First-principles data

r2SCAN meta-GGA gives Cs$_{2}$TaBr$_{3}$ClI$_{2}$ (Fmm2) a mass density of 4.715 g/cm³, a ⟨d$_{NN}$⟩ of 2.876 Å, a unit-cell edge length a of 10.99 Å, a unit-cell parameter b of 11.34 Å, a cell length c of 11.03 Å and an average distance between each Cl atom and its closest neighbour of 2.382 Å.

TASK gives P on the Si site (site 2 of 3) in Ge$_{3}$Si$_{3}$C$_{8}$ (R3m) (16.7% P substitution) a calculated HOMO-LUMO gap of 0.000 eV.

HSE06 hybrid DFT gives La$_{3}$Cu(100) (Imm2) (9.0 Å thick film) an average DOS within approximately ±0.2 eV of the Fermi level of 0.883 states/eV per atom.

rVV10 predicts that Sn substituting for Pb in In2PbCl2Br2 (P-1) (1 in 5) has a unit-cell edge length a of 4.308 Å, a unit-cell parameter b of 7.339 Å, a cell length c of 8.317 Å, a doped-site bond distance d$_{avg}$, averaged over the 6 nearest neighbours of 2.911 Å and a relative change in mean atomic volume of -0.653 %.